Computed values

amorphous InGaZnO4 (cooled at 270 K/ps), In atom (neighbours O at 2.11, 2.12, 2.12, 2.17 and 2.21 Å; nearest metal Zn at 3.13 Å; 4.8 Å from the defect) at an O vacancy (charge +1; the missing O was bonded to 1 In, 1 Ga and 2 Zn; nearest metals Ga at 1.9 Å, In at 2.2 Å, Zn at 2.4 Å, Zn at 2.6 Å and Ga at 3.4 Å) by r2SCAN meta-GGA (remark: a learned potential made the glass; this form is never the stable one in HSE06) -> s-like net spin within the atom's PAW radius 0.001 electrons, l = 1 projected spin population in the atom's PAW augmentation sphere 0.001 electrons, d spin density integrated over the atom's PAW sphere 0.001 electrons
In-Ga-O in the amorphous phase (In:Ga at. ratio 1:5), In atom (neighbours O at 2.08, 2.08, 2.09, 2.17 and 2.19 Å; nearest metal Ga at 3.23 Å; 5.86 Å from the defect) at an O vacancy holding one H (charge 0; as H on metal; the missing O was bonded to 1 In and 2 Ga; nearest metals Ga at 1.8 Å, In at 2.1 Å, Ga at 2.7 Å, Ga at 3.5 Å and Ga at 3.6 Å) by HSE06 on r²SCAN geometries (remark: a learned potential made the glass; it may ionize in a larger cell; this form is never the stable one in HSE06) -> s-like net spin within the atom's PAW radius 0.006 electrons, l = 1 projected spin population in the atom's PAW augmentation sphere 0.001 electrons, d spin density integrated over the atom's PAW sphere 0.000 electrons
a-InGaZnO (In:Ga:Zn = 1:2:1), O atom (neighbours Ga at 1.85 Å (which has 4 O), Zn at 1.94 Å (4 O), In at 2.21 Å (6 O); H at 2.11 Å; 2.11 Å from the defect) at interstitial H (charge 0; as H on metal; nearest metals Zn at 1.8 Å, Ga at 2.2 Å, In at 3.2 Å, In at 3.3 Å and Ga at 3.3 Å) by r2SCAN meta-GGA (remark: a learned potential made the glass; the structure isn't a minimum in HSE06; this form is never the stable one in HSE06) -> s-like net spin within the atom's PAW radius 0.010 electrons, l = 1 projected spin population in the atom's PAW augmentation sphere 0.179 electrons
amorphous Ga2O3, Ga atom (neighbours O at 1.78, 1.80, 1.84 and 1.88 Å; nearest metal Ga at 3.01 Å; 2.28 Å from the defect) at an O vacancy (charge +1; the missing O was bonded to 3 Ga; nearest metals Ga at 1.5 Å, Ga at 1.8 Å, Ga at 2.3 Å, Ga at 3.2 Å and Ga at 3.3 Å) by LAK on r²SCAN geometries (remark: a learned potential made the glass; this form is never the stable one in HSE06) -> s-like net spin within the atom's PAW radius -0.002 electrons, l = 1 projected spin population in the atom's PAW augmentation sphere -0.005 electrons, d spin density integrated over the atom's PAW sphere 0.000 electrons
Ga-Zn-O in the amorphous phase (Ga:Zn at. ratio 2:1), Zn atom (neighbours O at 1.92, 1.94, 1.98 and 2.08 Å; nearest metal Ga at 2.90 Å; 6.51 Å from the defect) at an O vacancy holding one H (charge 0; as H on metal; the missing O was bonded to 2 Ga and 1 Zn; nearest metals Zn at 1.6 Å, Ga at 1.9 Å, Ga at 2.2 Å, Zn at 3.3 Å and Zn at 3.6 Å) by LAK on r²SCAN geometries (remark: a learned potential made the glass; this form is never the stable one in HSE06) -> s-like net spin within the atom's PAW radius 0.002 electrons, l = 1 projected spin population in the atom's PAW augmentation sphere 0.002 electrons, d spin density integrated over the atom's PAW sphere 0.002 electrons
In-Ga-O in the amorphous phase (In:Ga at. ratio 1:2), Ga atom (neighbours O at 1.82, 1.83 and 1.84 Å; nearest metal Ga at 2.99 Å; 1.98 Å from the defect) with the most spin in its sphere at an O vacancy (charge +1; the missing O was bonded to 3 Ga; nearest metals Ga at 2.0 Å, Ga at 2.1 Å, Ga at 2.4 Å, Ga at 2.8 Å and Ga at 3.3 Å) by HSE06 on r²SCAN geometries (remark: a learned potential made the glass; this form is never the stable one in HSE06) -> s-like net spin within the atom's PAW radius 0.079 electrons, l = 1 projected spin population in the atom's PAW augmentation sphere 0.087 electrons, d spin density integrated over the atom's PAW sphere 0.012 electrons
a-InGaZnO (In:Ga:Zn = 1:1:2), In atom (neighbours O at 2.04, 2.10, 2.11 and 2.19 Å; H at 1.85 Å; nearest metal Zn at 2.91 Å; 1.85 Å from the defect) at interstitial H (charge 0; as H on metal; nearest metals Zn at 1.7 Å, In at 1.8 Å, Zn at 2.7 Å, Ga at 3.3 Å and In at 3.4 Å) by LAK on r²SCAN geometries (remark: a learned potential made the glass; the structure isn't a minimum in HSE06; this form is never the stable one in HSE06) -> s-like net spin within the atom's PAW radius -0.005 electrons, l = 1 projected spin population in the atom's PAW augmentation sphere 0.008 electrons, d spin density integrated over the atom's PAW sphere 0.013 electrons
a-InGaZnO (In:Ga:Zn = 4:1:1), In atom (neighbours O at 2.05, 2.14, 2.16 and 2.25 Å; nearest metal In at 3.38 Å; 1.98 Å from the defect) at an O vacancy (charge +1; the missing O was bonded to 2 In and 1 Ga; nearest metals In at 1.9 Å, In at 2.0 Å, Ga at 2.8 Å, In at 3.2 Å and In at 4.0 Å) by LAK on r²SCAN geometries (remark: a learned potential made the glass; it may ionize in a larger cell; this form is never the stable one in HSE06) -> s-like net spin within the atom's PAW radius 0.055 electrons, l = 1 projected spin population in the atom's PAW augmentation sphere 0.051 electrons, d spin density integrated over the atom's PAW sphere 0.007 electrons
a-InGaZnO (In:Ga:Zn = 1:3:2), Ga atom (neighbours O at 1.81, 1.84, 1.87 and 1.91 Å; nearest metal Ga at 2.77 Å; 3.61 Å from the defect) at an O vacancy (charge +1; the missing O was bonded to 3 Ga; nearest metals Ga at 1.9 Å, Ga at 1.9 Å, Ga at 2.1 Å, Ga at 3.5 Å and Ga at 3.6 Å) by r2SCAN meta-GGA (remark: a learned potential made the glass; this form is never the stable one in HSE06) -> s-like net spin within the atom's PAW radius 0.006 electrons, l = 1 projected spin population in the atom's PAW augmentation sphere 0.006 electrons, d spin density integrated over the atom's PAW sphere 0.001 electrons
a-InGaZnO (In:Ga:Zn = 1:3:6), O atom (neighbours Zn at 1.93 Å (which has 3 O), Zn at 1.97 Å (4 O), Zn at 2.02 Å (4 O), Zn at 2.16 Å (4 O); 5.0 Å from the defect) at an O vacancy holding one H (charge 0; as H on metal; the missing O was bonded to 1 Ga and 3 Zn; nearest metals Ga at 1.8 Å, Zn at 2.0 Å, Zn at 2.0 Å, Zn at 2.6 Å and In at 3.3 Å) by r2SCAN meta-GGA (remark: a learned potential made the glass; this form is never the stable one in HSE06) -> s-like net spin within the atom's PAW radius 0.007 electrons, l = 1 projected spin population in the atom's PAW augmentation sphere 0.062 electrons
Ga-Zn-O in the amorphous phase (Ga:Zn at. ratio 1:1), Ga atom (neighbours O at 1.82, 1.83 and 1.92 Å; nearest metal Ga at 3.11 Å; 1.88 Å from the defect) with the most spin in its sphere at an O vacancy (charge +1; the missing O was bonded to 2 Ga and 1 Zn; nearest metals Ga at 1.9 Å, Ga at 1.9 Å, Ga at 3.5 Å, Ga at 3.6 Å and Zn at 3.6 Å) by r2SCAN meta-GGA (remark: a learned potential made the glass; the structure isn't a minimum in HSE06; this form is never the stable one in HSE06) -> s-like net spin within the atom's PAW radius 0.080 electrons, l = 1 projected spin population in the atom's PAW augmentation sphere 0.097 electrons, d spin density integrated over the atom's PAW sphere 0.008 electrons
a-InGaZnO (In:Ga:Zn = 1:1:4), In atom (neighbours O at 2.15, 2.16, 2.18, 2.23, 2.24 and 2.38 Å; nearest metal Ga at 3.04 Å; 5.19 Å from the defect) at an O vacancy (charge +1; the missing O was bonded to 1 In, 1 Ga and 1 Zn; nearest metals In at 1.9 Å, Zn at 2.2 Å, Ga at 2.8 Å, Zn at 3.1 Å and Zn at 3.3 Å) by HSE06 on r²SCAN geometries (remark: a learned potential made the glass; it may ionize in a larger cell; this form is never the stable one in HSE06) -> s-like net spin within the atom's PAW radius 0.005 electrons, l = 1 projected spin population in the atom's PAW augmentation sphere 0.001 electrons, d spin density integrated over the atom's PAW sphere 0.000 electrons